First-principles data

r²SCAN+rVV10 run on 4-layer stack of InSe in AbbA BccB CbbC BaaB stacking, registry given bottom first, anions in caps finished: lattice constant (fixed at the lone layer's) = 4.005 Å
optB86b-vdW run on parallel-stacked bilayer WSe2 along the AbA BcB → AbA CaC sliding path, εxx = εyy = -1%, atomic planes listed from the bottom, A/B/C for anions and a/b/c for cations (remark: not checked against measurements) finished: lattice constant (fixed at the lone layer's with this strain) = 3.264 Å, change in the electrostatic potential step (vacuum above minus below) = 93.2 mV, switchable 2D polarization (half the magnitude of the change in the vertical dipole per area) = 0.413 pC/m, 2D elastic constant C11 of one layer = 136.0 N/m, 2D elastic constant C12 of one layer = 24.4 N/m
DFT-LDA run on 6-layer WS2 slab with the stacking sequence AbA BcB AbA BcB AbA BcB, registry given bottom first, anions in caps (remark: not checked against measurements) finished: lattice constant (fixed at the lone layer's) = 3.131 Å, electrostatic potential step (vacuum above minus below) = -81.1 mV, out-of-plane 2D polarization (positive upward) = -0.718 pC/m
r²SCAN+rVV10 run on a 5-layer stack of BN in Ab Bc Ca Ac Ba stacking, sites lettered from the bottom, anions in capitals finished: lattice constant (fixed at the lone layer's) = 2.498 Å
r²SCAN+rVV10 run on 4-layer MoS2 with AbA CaC AcA CbC stacking, registry given bottom first, anions in caps finished: lattice constant (fixed at the lone layer's) = 3.171 Å
DFT-LDA run on 8-layer stack of H-MoTe2 in AbA BcB CaC AbA BcB CaC AbA BcB stacking, registry given bottom first, anions in caps (remark: not checked against measurements) finished: lattice constant (fixed at the lone layer's) = 3.465 Å, electrostatic potential step (vacuum above minus below) = -489.3 mV, out-of-plane 2D polarization (positive upward) = -4.332 pC/m
DFT-LDA run on antiparallel BL PtS2 in the AbC AcB → AbC BaC sliding transition, εxx = εyy = +4%, atomic planes listed from the bottom, A/B/C for anions and a/b/c for cations (remark: not checked against measurements) finished: lattice constant (fixed at the lone layer's with this strain) = 3.659 Å, change in the electrostatic potential step (vacuum above minus below) = -248.3 mV, switchable 2D polarization (half the magnitude of the change in the vertical dipole per area) = 1.099 pC/m, sliding barrier = 31.92 meV per unit cell, sliding barrier per area = 2.752 meV/Å², peak interlayer shear stress = 660 MPa
r²SCAN+rVV10 run on MoS2(bottom)/MoS2(middle)/WS2(top) trilayer in AbA CaC AcA registry, bottom-up stacking notation, uppercase anions, strained into a commensurate 1×1 cell (remark: not checked against measurements) finished: lattice constant = 3.172 Å, biaxial strain of the MoS2 layer = 0.02 %, biaxial strain of the WS2 layer = -0.04 %, interlayer binding energy (per interface) = 22.12 meV/Å², electrostatic potential step (vacuum above minus below) = 86.9 mV, out-of-plane 2D polarization (positive upward) = 0.769 pC/m